Calculated properties

crystal & space group & theory & remark & total magnetic moment per atom [μ_B/atom] \\
\hline
BS$_3$Sm & Pna2$_1$, orthorhombic & r2SCAN meta-GGA & 4f moments left out & 0.0 \\
N$_{32}$Ti$_{29}$ & Pmm2, orthorhombic & r2SCAN meta-GGA & - & 0.0 \\
C$_3$LiO$_2$Ta$_2$Zr$_2$ & P2/m, monoclinic & r2SCAN meta-GGA & - & 0.0 \\
AlGa$_2$GeN$_5$Zn & P1, triclinic & r2SCANh & - & 0.0 \\
FeIr$_2$Zn & P$\bar{6}$m2, hexagonal & r2SCAN meta-GGA & - & 0.0 \\
BaAcAgTe3 & Pnma & r2SCAN+rVV10 & - & 0.0 \\
Hf$_2$N$_5$Sc$_2$Zr & I4/mmm, tetragonal & r2SCAN meta-GGA & - & 0.0 \\
As$_7$CIn$_7$S$_{32}$Sn & P1, triclinic & r2SCAN+rVV10 & - & 0.0 \\
O$_{17}$V$_2$W$_4$ & P$\bar{1}$, triclinic & r2SCAN meta-GGA & - & 0.0 \\
Ag$_3$AuBi$_3$Cr$_{16}$NaO$_{56}$ & I4, tetragonal & r2SCAN meta-GGA & - & 0.0 \\
Al$_{24}$Pt$_9$Y$_4$ & P$\bar{1}$, triclinic & r2SCAN meta-GGA & - & 0.0 \\
Nb$_2$O$_7$Sn$_2$ & P1, triclinic & r2SCAN+rVV10 & - & 0.0 \\